{"compound": "MnB31N32", "space_group": "P-43m", "method": "DFT-r2SCAN", "remark": "the magnetic order is undecided", "largest atomic magnetic moment [Bohr magnetons]": 2.81, "μ0M [T]": 0.12, "energy gain of the FM state over the most stable alternative spin configuration [meV per magnetic atom]": 0.0}
{"compound": "La6ThTi4TcSb6O36", "space_group": "P321", "method": "DFT-r2SCAN", "remark": "the magnetic order is undecided", "largest atomic magnetic moment [Bohr magnetons]": 1.73, "μ0M [T]": 0.05, "energy gain of the FM state over the most stable alternative spin configuration [meV per magnetic atom]": -0.2}